O diffusion along the Σ13 (431)[-111] symmetric tilt grain boundary in bcc W was studied in DFT-PBEsol (remark: the same calculation in r2SCAN missed its lab check), where its energy of the segregated solute minus that at its most stable site in bulk W equals -2.90 eV.
Within DFT-r2SCAN, N diffusion along the coincidence interface of W(001) with TiN(001) (8:9 heterointerface supercell, azimuthal angle 45°, misfit strain of -0.2% and -0.2% accommodated in TiN) (remark: this method missed its lab check; an idealized interface; metastable, as the host can rebuild around the defect) is found to have an energy of the segregated solute minus that at its most stable site in bulk W of -3.40 eV.